With LDA, we obtain for perovskite-phase CaTiO$_3$ with 2 indium substituted for titanium and 1 oxygen vacancy for every 8 formula units (stress-free P1 cell, most stable ordering found, pseudocubic frame with a ≤ b ≤ c) (remark: the same calculation in PBEsol on the r2SCAN+rVV10 structure missed its lab check) an optical permittivity along a of 5.50, an optical permittivity along b of 5.30 and an optical permittivity along c of 5.39.

With HSE06, we obtain for Sn$_{Mg}$ in normal spinel magnesium aluminium oxide an emission width at 300 K (hole capture at charge +1) of 0.82 eV.

Calculations on 2H-MoSe2 (P63/mmc) with Cl on 1.56% of the Se sites (5.0×10²⁰ cm⁻³) (bulk layered crystal, periodic array of neutral dopants, at the undoped r2SCAN+rVV10 lattice, site symmetry 3m) with r2SCAN on r2SCAN+rVV10 geometries (remark: not checked against measurements; another form is close in energy, and other methods may prefer it) yield a change from spin-orbit coupling in the Fermi level's depth in the band (undoped host with as many electrons in rigid bands) of 0.000 eV.

Calculations on C substituting for O near the a-HfO$_2$/a-In$_2$O$_3$ interface (z = 6.4 Å into amorphous In$_2$O$_3$, with z = 0 at interface 1) with HSE06 (remark: one site in one model; one charge is only metastable; includes a wider rearrangement of the stack; an unsure charge correction; its depth differs with its charge; this method missed its lab check) yield a transition level above valence band of amorphous In2O3 (+6/+5) of 5.41 eV and a transition level above valence band of amorphous In2O3 (+6/+4) of 3.34 eV.

With r2SCAN, we obtain for interstitial Mo in amorphous TeO$_2$ (in the +4 charge state, mean over the most stable site of each cell) (remark: this method missed its lab check; a learned potential made the glass) a distance from Mo to its nearest atom of 1.73 Å.

Calculations on a C atom (bonded to 3 H and O) of intact adsorbed MeOH on α-quartz SiO2(0001) with 9.7 F per nm² (adsorbate coverage of 0.70 per nm²) with HSE06 ΔSCF on r2SCAN+rVV10 geometries (remark: its lab check passed, but had no case like this) yield a core-level C 1s binding energy (from the vacuum level of the adsorbate-free surface, calibrated to one measured line) of 293.16 eV.

With rev-vdW-DF2, we obtain for COOH(ads) on F-precovered Ir(211) with an F areal density of 12.8 × 10^14 cm⁻² (simulation cell of 1.09 nm² in the surface plane) (remark: this method missed its lab check on clean surfaces) a formation energy (against H2O(g), CH4(g) and H2(g)) of 1.06 eV and a change in adsorption energy from the clean surface (positive if weaker) of 0.45 eV.

Calculations on an O atom (bonded to 2 Ga and 2 Zn; 3.12 Å from the defect) at an O vacancy with one H 4.0 Å away (charge -1; as H on metal; the missing O was bonded to 2 Ga and 2 Zn; the metals nearest to the vacant site are Ga at 1.3 Å, Zn at 1.8 Å, Zn at 2.1 Å, Zn at 3.2 Å and Zn at 3.4 Å) in amorphous Ga-Zn oxide (Ga:Zn = 1:1) with LAK on r2SCAN geometries (remark: such values missed their lab check; a learned potential made the glass; metals trap two of the electrons) yield a quadrupole coupling C_Q of ¹⁷O of -1.83 MHz.

With r2SCAN ΔSCF on r2SCAN+rVV10 geometries, we obtain for a Si atom (in ClH2Si; bonded to 2 H and Cl, and to 2 Cu of the surface) of reacted SiH2Cl2 (split into ClH2Si (on Cu) and Cl (on Cu)) on pristine Cu(100) (adsorbate coverage of 0.99 per nm²) (remark: its lab check passed, but had no case like this; other products may be lower) a core-level Si 2p3/2 binding energy (from the Fermi level, calibrated to one measured line) of 100.40 eV.

Calculations on planar-constrained hexagonal h-AlN with 6.25% of the cations replaced by Mg and 2.08% by W (cell and ions relaxed to zero stress, single Al$_{44}$Mg$_3$WN$_{48}$ SQS cell) with r2SCAN+rVV10 (remark: not checked against measurements) yield a lattice constant a of 3.311 Å and a lattice constant c of 4.157 Å.

Calculations on the B$_{Al}$–V$_{N}$ complex in aluminium nitride (charge +2, spin 1/2, about Cs symmetry, nucleus: N with 4 Al at 1.83 to 1.93 Å, 3.12 Å from the atom with the most spin, mean of 2 alike) with HSE06 yield a net p spin on the atom (in its PAW sphere) of 0.017 electrons.

With HSE06, we obtain for Ag$_{Si}$ in zinc-blende Si$_{0.5}$Ge$_{0.5}$ (F-43m) (an ordered alloy, charge 0, spin 1/2, about Cs symmetry, nucleus: Ge with 3 Si at 2.38 to 2.40 Å and 1 Ag at 2.54 Å, with the most spin, mean of 2 alike) (remark: not the lowest state that a search found; not HSE06's ground state; may be spin-contaminated; sensitive to the k-mesh) a net spin on the atom (in its Voronoi cell) of 0.242 electrons, a net s spin on the atom (in its PAW sphere) of 0.016 electrons, a net p spin on the atom (in its PAW sphere) of 0.131 electrons and a net d spin on the atom (in its PAW sphere) of 0.001 electrons.

With r2SCAN+rVV10, we obtain for a neutral Ge atom on C's site in H-passivated diamond(001) (2×1) (1.01 nm² slab cell) (remark: this method missed its lab check) a segregation energy from the ninth atomic layer to the sixth atomic layer (negative if favourable) of -0.04 eV.

With r2SCAN+rVV10//rev-vdW-DF2, we obtain for the surface reaction RuH(PF$_3$)$_2$_ads → Ru(PF$_3$)$_2$_ads + H_ads on RuAl(110), Al/Ru termination (remark: the same calculation in rev-vdW-DF2 missed its lab check; the saddle has no imaginary mode on a rigid slab; the slab's lower magnetic state isn't used) an activation barrier from the adsorbed reactant of 0.04 eV.

With LDA on r2SCAN+rVV10 geometries, we obtain for a shorted Hf$_{0.5}$Zr$_{0.5}$O$_2$ FeCAP (Pca21 phase, (001) orientation) with RuAl(110) on both sides (8 cation planes thick, ordered alloy, CsCl-type RuAl strained to fit the film, abrupt single-domain model, polarization counted from cubic fluorite, with 1 O removed for each outermost cation at its top interface, polarized away from the top interface) (remark: not checked against measurements) a shift of the top interface's electron barrier from the stoichiometric interface's of -0.15 eV.

With r2SCAN, we obtain for a Ga atom (neighbours O at 1.91, 1.92, 1.94 and 2.02 Å; H at 1.60 Å; nearest metal Ga at 2.93 Å; 1.6 Å from the defect) at an O vacancy holding one H (charge -1; as H on metal; the missing O was bonded to 1 In and 2 Ga; nearest metals Ga at 1.7 Å, Ga at 2.1 Å, Ga at 2.5 Å, In at 3.2 Å and In at 3.4 Å) in amorphous InGaZnO_x (In/Ga/Zn molar ratio 1/2/1) (remark: such values missed their lab check; a learned potential made the glass; metals trap two of the electrons, and in HSE06 such forms are almost never as stable as charge +1; includes a lasting rearrangement of the glass) a quadrupole coupling C_Q of ⁷¹Ga of 7.9 MHz and a field-gradient asymmetry η of 0.83.